First-principles data

o-phase Hf0.5Zr0.5O2(100) on an amorphous Al2O3 layer, O atom (bonded to 2 Al at 1.84 to 2.14 Å, 1 Hf at 2.22 Å and 1 Zr at 2.32 Å; 2.2 Å from the defect's centre; 0.1 Å into the amorphous Al2O3 from the interface) at an O vacancy (charge +2; at the interface) in a stack; PBEsol ΔSCF on HSE06 geometries (remark: atoms' shifts narrowly missed their lab check; one small model of the interface; the alloy is an ordered stand-in); core-level O 1s binding-energy shift (relative to the same atom without the defect): 0.60 eV; initial-state part of the O 1s shift (relative to the same atom without the defect): 0.73 eV; final-state (screening) part of the O 1s shift (relative to the same atom without the defect): -0.13 eV
a-Ga-Zn-O (cation ratio Ga:Zn = 1:2), O atom (neighbours Ga at 1.92 Å (which has 4 O), Ga at 1.93 Å (4 O), Zn at 1.94 Å (3 O); 2.93 Å from the defect) at an O vacancy holding one H (charge +1; as H on metal; the missing O was bonded to 1 Ga and 3 Zn; nearest metals Ga at 1.9 Å, Zn at 2.0 Å, Zn at 2.5 Å, Zn at 2.6 Å and Zn at 3.5 Å); r2SCAN ΔSCF (remark: not checked against measurements; a learned potential made the glass; without the cell's charged background, about 0.2 eV higher per unit of positive charge); core-level O 1s binding-energy shift (relative to its element's mean in the defect-free film): 0.30 eV
sapphire (Al2O3), Y–vacancy defect pair (YAl–VO), charge +2, atom: O with 3 Al at 1.78 to 1.94 Å and 1 Y at 2.18 Å, 1.8 Å from the defect; HSE06 ΔSCF on r2SCAN geometries (remark: such values missed their lab check); core-level O 1s binding-energy shift (relative to the perfect crystal): 0.82 eV
amorphous In-Ga-Zn-O (In:Ga:Zn = 10:1:1), O atom (neighbours In at 2.11 Å (which has 5 O), In at 2.17 Å (5 O), In at 2.17 Å (6 O), In at 2.18 Å (6 O)), defect-free, quenched sample 6; HSE06 ΔSCF on r2SCAN geometries (remark: not checked against measurements; a learned potential made the glass); core-level O 1s binding-energy shift (relative to its element's mean in the defect-free film): 0.31 eV
amorphous In-Zn oxide (In:Zn = 1:3), O atom (of a hydroxyl; neighbours Zn at 2.07 Å (which has 4 O), In at 2.22 Å (6 O), In at 2.35 Å (6 O); H at 0.974 Å; 0.97 Å from the defect) at interstitial H (charge +1; as a hydroxyl; nearest metals Zn at 2.4 Å, In at 2.5 Å, Zn at 2.5 Å, In at 2.6 Å and Zn at 3.0 Å); r2SCAN ΔSCF (remark: a learned potential made the glass; without the cell's charged background, about 0.2 eV higher per unit of positive charge); core-level O 1s binding-energy shift (relative to its element's mean in the defect-free film): 2.03 eV
hydroxylated β-Ga2O3(010), with 5.8 terminal OH and 5.8 bridging OH per nm², O atom (bonded to O and Ga of the surface; accepting an H bond from O) of reacted atomic O (turned into HO2 (with OH from the slab, on Ga)), coverage 0.73 per nm²; HSE06 ΔSCF on r2SCAN+rVV10 geometries (remark: not checked against measurements; other products may be lower; less sure, as electrons probably drifted into a level that the hole pulls down); core-level O 1s binding-energy shift (relative to O bonded to 2 H in gaseous H2O): -2.38 eV
monoclinic HfO2(001) sandwiched between Ti3AlC(001) electrodes, O atom (bonded to 3 Hf at 1.98 to 2.13 Å; 3.4 Å from the defect's centre; 4.3 Å into the monoclinic HfO2(001) from the electrode's outer plane) at Nb on Hf's site (2.2 Å into the monoclinic HfO2(001) from the electrode's outer plane) in a stack; PBEsol ΔSCF on r2SCAN geometries (remark: atoms' shifts narrowly missed their lab check; one small model of the interface; the stack's own moments are left out; the shift's zero is unsure by a few tenths of an eV); core-level O 1s binding-energy shift (relative to the mean line 3 to 5.5 Å from the metal in the monoclinic HfO2(001) without the defect): -0.58 eV; initial-state part of the O 1s shift (relative to the mean line 3 to 5.5 Å from the metal in the monoclinic HfO2(001) without the defect): -0.63 eV; final-state (screening) part of the O 1s shift (relative to the mean line 3 to 5.5 Å from the metal in the monoclinic HfO2(001) without the defect): 0.05 eV
β-Si3N4(0001) (6.0 NH2/nm², 6.0 NH/nm²), O atom (in a molecule with no bond to the surface; bonded to H and C; accepting an H bond from N, donating an H bond to N) of intact adsorbed BuOH, coverage 0.67 per nm²; PBEsol ΔSCF on r2SCAN+rVV10 geometries (remark: not checked against measurements); core-level O 1s binding-energy shift (relative to O bonded to H and C in gaseous BuOH): -2.56 eV
amorphous Al2O3 on the (001) surface of bixbyite In2O3, O atom (bonded to 1 W at 1.77 Å and 1 In at 2.19 Å with an angle of 147°; bonded to the added W; 0.6 Å into the bixbyite In2O3 from the interface) at W on In's site with added H (charge +3; spin moment 1 μB; at the interface) in a stack; PBEsol ΔSCF on HSE06 geometries (remark: atoms' shifts narrowly missed their lab check; one small model of the interface; the mean of any spin-split line; includes a wider rearrangement of the stack); core-level O 1s binding-energy shift (relative to the same atom without the defect): 1.87 eV
amorphous In-Ga-Zn-O (In:Ga:Zn = 3:2:1), O atom (neighbours In at 2.07 Å (which has 5 O), In at 2.16 Å (5 O), In at 2.17 Å (5 O), In at 2.30 Å (5 O)), defect-free, quenched sample 6; r2SCAN ΔSCF (remark: not checked against measurements; a learned potential made the glass); core-level O 1s binding-energy shift (relative to its element's mean in the defect-free film): 0.09 eV
SiO2-on-silicon system with (110) substrate orientation, O atom (bonded to 2 Si at 1.60 to 1.65 Å with an angle of 159°; 2.9 Å from the defect's centre; 0.4 Å into the amorphous SiO2 from the interface) at interstitial H (charge -1; 1.1 Å into the amorphous SiO2 from the interface) in a stack; PBEsol ΔSCF on HSE06 geometries (remark: atoms' shifts narrowly missed their lab check; one small model of the interface); core-level O 1s binding-energy shift (relative to the same atom without the defect): -0.45 eV; initial-state part of the O 1s shift (relative to the same atom without the defect): -0.43 eV; final-state (screening) part of the O 1s shift (relative to the same atom without the defect): -0.02 eV
amorphous In-Ga-Zn oxide (In:Ga:Zn = 2:1:1), O atom (neighbours Ga at 1.85 Å (which has 4 O), Ga at 1.95 Å (4 O), In at 2.19 Å (6 O), Zn at 2.29 Å (4 O)), defect-free, quenched sample 8; HSE06 ΔSCF on r2SCAN geometries (remark: not checked against measurements; a learned potential made the glass); core-level O 1s binding-energy shift (relative to its element's mean in the defect-free film): 1.03 eV
amorphous In-Ga-Zn oxide (In:Ga:Zn = 5:1:6), O atom (neighbours Ga at 1.86 Å (which has 4 O), Ga at 1.92 Å (3 O), In at 2.11 Å (6 O); 3.03 Å from the defect) at an O vacancy with one H 2.7 Å away (charge -1; as H on metal; the missing O was bonded to 1 In, 1 Ga and 1 Zn; the metals nearest to the vacant site are Ga at 1.6 Å, Zn at 1.7 Å, In at 2.3 Å, Zn at 3.2 Å and Zn at 3.7 Å); HSE06 ΔSCF on r2SCAN geometries (remark: not checked against measurements; a learned potential made the glass; it may ionize in a larger cell; metals trap two of the electrons, and in HSE06 such forms are almost never as stable as charge +1; without the cell's charged background, about 0.2 eV higher per unit of positive charge); core-level O 1s binding-energy shift (relative to its element's mean in the defect-free film): 0.24 eV
SiO2 on the polar faces of GaN, O atom (bonded to 2 Si at 1.64 to 1.65 Å with an angle of 139°; 2.3 Å from the defect's centre; 2.6 Å into the amorphous SiO2 from the interface at the Ga face (0001) of GaN) at an O vacancy (charge 0; 0.7 Å into the amorphous SiO2 from the interface at the Ga face (0001) of GaN) in a stack; HSE06 ΔSCF (remark: atoms' shifts narrowly missed their lab check; one small model of the interface); core-level O 1s binding-energy shift (relative to the same atom without the defect): -0.24 eV
clean Mo(110), O atom (bonded to C and Si, and to Mo of the surface; one of 2 alike) of intact adsorbed (3-aminopropyl)triethoxysilane, coverage 0.65 per nm²; RPBE ΔSCF on r2SCAN+rVV10 geometries (remark: not checked against measurements); core-level O 1s binding-energy shift (relative to O bonded to C and Si in gaseous APTES, after adding the adsorbate-free surface's work function): 0.24 eV
amorphous In-Ga-Zn-O (In:Ga:Zn = 1:2:1), O atom (neighbours Ga at 1.81 Å (which has 4 O), In at 2.01 Å (5 O), Zn at 2.48 Å (5 O)), defect-free, quenched sample 6; LAK ΔSCF on r2SCAN geometries (remark: not checked against measurements; a learned potential made the glass); core-level O 1s binding-energy shift (relative to its element's mean in the defect-free film): -0.61 eV
a-Ga-Zn-O (cation ratio Ga:Zn = 2:1), O atom (neighbours Ga at 1.88 Å (which has 4 O), Ga at 1.91 Å (4 O), Zn at 1.93 Å (3 O); 2.98 Å from the defect) at an O vacancy (charge +2; the missing O was bonded to 2 Ga and 1 Zn; nearest metals Zn at 2.6 Å, Zn at 3.0 Å, Ga at 3.1 Å, Ga at 3.2 Å and Ga at 3.6 Å); r2SCAN ΔSCF (remark: not checked against measurements; a learned potential made the glass; without the cell's charged background, about 0.2 eV higher per unit of positive charge); core-level O 1s binding-energy shift (relative to its element's mean in the defect-free film): 0.86 eV
non-crystalline HfO2 layer over a non-crystalline InGaZn4O7 underlayer, O atom (bonded to 1 H at 0.97 Å, 1 Zn at 1.96 Å and 1 Hf at 2.18 Å; bonded to the added H; 0.7 Å into the amorphous InGaZn4O7 from the interface) at an O vacancy with added 2 H (charge +4; 2.0 Å into the amorphous InGaZn4O7 from the interface) in a stack; HSE06 ΔSCF (remark: atoms' shifts narrowly missed their lab check; one small model of the interface; includes a wider rearrangement of the stack; the passivant doesn't stay bonded at the defect); core-level O 1s binding-energy shift (relative to the mean line inside the amorphous InGaZn4O7 without the defect): 1.65 eV
non-crystalline Al2O3 layer over a non-crystalline SiO2 underlayer, O atom (bonded to 1 Si at 1.61 Å and 1 Al at 1.75 Å with an angle of 118°; 2.4 Å from the defect's centre; 0.4 Å into the amorphous SiO2 from the interface) at an O vacancy with added H (charge -1; 1.4 Å into the amorphous Al2O3 from the interface) in a stack; r2SCAN ΔSCF on HSE06 geometries (remark: atoms' shifts narrowly missed their lab check; one small model of the interface; includes a wider rearrangement of the stack); core-level O 1s binding-energy shift (relative to the same atom without the defect): -0.52 eV
a-In-Zn-O (cation ratio In:Zn = 2:1), O atom (neighbours In at 2.08 Å (which has 6 O), In at 2.08 Å (6 O), In at 2.15 Å (6 O); 3.44 Å from the defect) at an O vacancy holding one H (charge +1; as H on metal; the missing O was bonded to 3 In; nearest metals In at 2.0 Å, In at 2.3 Å, In at 3.4 Å, In at 3.6 Å and In at 3.8 Å); LAK ΔSCF on r2SCAN geometries (remark: not checked against measurements; a learned potential made the glass; without the cell's charged background, about 0.2 eV higher per unit of positive charge); core-level O 1s binding-energy shift (relative to its element's mean in the defect-free film): -0.44 eV
Al2O3/Ga-terminated GaAs(001), O atom (bonded to 2 Ga at 1.85 to 1.90 Å and 1 Al at 1.89 Å; 1.9 Å from the defect's centre; 0.1 Å into the amorphous Al2O3 from the interface) at a Ga dangling bond (backed by two As and one O) (charge +1; 1.1 Å into the GaAs from the interface) in a stack; HSE06 ΔSCF (remark: atoms' shifts narrowly missed their lab check; one small model of the interface); core-level O 1s binding-energy shift (relative to the same atom without the defect): 0.58 eV
a-In-Ga-O (cation ratio In:Ga = 1:5), O atom (neighbours Ga at 1.79 Å (which has 4 O), Ga at 1.84 Å (4 O), Ga at 1.95 Å (6 O); 3.03 Å from the defect) at an O vacancy holding one H (charge +1; as H on metal; the missing O was bonded to 4 Ga; nearest metals Ga at 1.9 Å, Ga at 2.1 Å, Ga at 2.5 Å, Ga at 2.7 Å and Ga at 3.0 Å); LAK ΔSCF on r2SCAN geometries (remark: not checked against measurements; a learned potential made the glass; the structure isn't a minimum in HSE06; includes a lasting rearrangement of the glass; without the cell's charged background, about 0.2 eV higher per unit of positive charge); core-level O 1s binding-energy shift (relative to its element's mean in the defect-free film): -0.05 eV
hexagonal La2O3, Al–Ge defect pair (AlLa–GeLa), charge -1, atom: O with 1 Al at 1.83 Å, 1 Ge at 1.98 Å and 2 La at 2.57 Å, 1.8 Å from the defect; PBEsol ΔSCF on r2SCAN geometries (remark: such values missed their lab check); core-level O 1s binding-energy shift (relative to the same site in the perfect crystal): 0.60 eV; core-level O 1s binding-energy shift (relative to the mean over O's sites in the perfect crystal): 0.73 eV
low-density amorphous InGaZnO4 (5.53 g/cm³), O atom (neighbours Ga at 1.91 Å (which has 4 O), Zn at 1.98 Å (4 O), Zn at 2.12 Å (4 O), Zn at 2.13 Å (5 O); 2.46 Å from the defect) at an O vacancy (charge +2; the missing O was bonded to 1 In, 1 Ga and 2 Zn; nearest metals Zn at 1.5 Å, Ga at 2.3 Å, In at 2.4 Å, Ga at 3.2 Å and Zn at 3.3 Å); r2SCAN ΔSCF (remark: not checked against measurements; a learned potential made the glass; without the cell's charged background, about 0.2 eV higher per unit of positive charge); core-level O 1s binding-energy shift (relative to its element's mean in the defect-free film): 0.34 eV
bare Ni(111), O atom (in C6H5CoO; bonded to C, and to Ni of the surface) of the adsorbed product of the step CoCp(CO)2 → Co(C5H5)(CO)* + CO*, coverage 1.20 per nm²; PBEsol ΔSCF on r2SCAN+rVV10 geometries (remark: not checked against measurements; the product may have lower forms); core-level O 1s binding-energy shift (relative to O bonded to C in gaseous CoCp(CO)2, after adding the adsorbate-free surface's work function): -2.80 eV
HfSiO4-on-silicon system with (001) substrate orientation, O atom (bonded to 2 Si at 1.60 to 1.68 Å with an angle of 137°; 1.6 Å from the defect's centre; 0.2 Å into the Si from the interface) at a Si dangling bond (backed by two Si and one O) (charge +1; 1.1 Å into the Si from the interface) in a stack; HSE06 ΔSCF (remark: atoms' shifts narrowly missed their lab check; one small model of the interface); core-level O 1s binding-energy shift (relative to the same atom without the defect): 0.50 eV
a-In-Ga-O (cation ratio In:Ga = 1:1), O atom (of a hydroxyl; neighbours In at 2.16 Å (which has 5 O), In at 2.36 Å (6 O); H at 0.976 Å; 0.98 Å from the defect) at interstitial H (charge +1; as a hydroxyl; nearest metals In at 2.6 Å, In at 2.6 Å, In at 3.0 Å, In at 3.4 Å and In at 3.4 Å); LAK ΔSCF on r2SCAN geometries (remark: a learned potential made the glass; without the cell's charged background, about 0.2 eV higher per unit of positive charge); core-level O 1s binding-energy shift (relative to its element's mean in the defect-free film): 1.32 eV
bare Si0.5Ge0.5(100), with buckled dimers (p(2×2)), O atom (bonded to 2 Si of the surface) of reacted N2O (split into N2 (with no bond to the surface) and O (on Si)), coverage 0.82 per nm²; PBEsol ΔSCF on r2SCAN+rVV10 geometries (remark: not checked against measurements; one random arrangement of the alloy; other products may be lower); core-level O 1s binding-energy shift (relative to O bonded to N in gaseous N2O): -5.72 eV
a-In-Zn-O (cation ratio In:Zn = 1:2), O atom (neighbours In at 2.14 Å (which has 5 O), In at 2.14 Å (6 O), In at 2.16 Å (6 O); 2.52 Å from the defect) at interstitial H (charge -1; as H on metal; nearest metals Zn at 1.6 Å, In at 2.2 Å, Zn at 2.4 Å, In at 3.1 Å and Zn at 3.1 Å); HSE06 ΔSCF on r2SCAN geometries (remark: not checked against measurements; a learned potential made the glass; usually not the lowest form at this charge; without the cell's charged background, about 0.2 eV higher per unit of positive charge); core-level O 1s binding-energy shift (relative to its element's mean in the defect-free film): -0.67 eV
a-HfO2 on monolayer WSe2, O atom (bonded to 4 Hf at 2.12 to 2.26 Å; 2.4 Å from the defect's centre; 6.5 Å into the amorphous HfO2 from the interface) at an O vacancy (charge 0; 4.2 Å into the amorphous HfO2 from the interface) in a stack; HSE06 ΔSCF on HSE06+D3(BJ) geometries (remark: atoms' shifts narrowly missed their lab check; one small model of the interface); core-level O 1s binding-energy shift (relative to the same atom without the defect): 0.24 eV
ZrHfO4 (Pc), C–Y defect pair (CO–YZr), polar orthorhombic phase, Hf and Zr in alternate (001) planes, charge -1, on the O site with 2 Hf at 2.13 to 2.25 Å and 2 Zr at 2.13 to 2.26 Å, atom: O with 1 Hf at 2.05 Å, 1 Zr at 2.08 Å and 1 Y at 2.21 Å, 2.2 Å from the defect; HSE06 ΔSCF on r2SCAN geometries (remark: such values missed their lab check); core-level O 1s binding-energy shift (relative to the same site in the perfect crystal): -0.55 eV; core-level O 1s binding-energy shift (relative to the mean over O's sites in the perfect crystal): -0.79 eV
α-cristobalite SiO2(101) slab terminated by 2.4 Me3SiO and 2.4 OH groups per nm² of surface, O atom (in a molecule with no bond to the surface; bonded to C and Si; one of 3 alike) of intact adsorbed Si(nPr)(OMe)3, coverage 0.61 per nm²; HSE06 ΔSCF on r2SCAN+rVV10 geometries (remark: not checked against measurements; one of several forms of this termination); core-level O 1s binding-energy shift (relative to O bonded to C and Si in gaseous Si(nPr)(OMe)3): -0.42 eV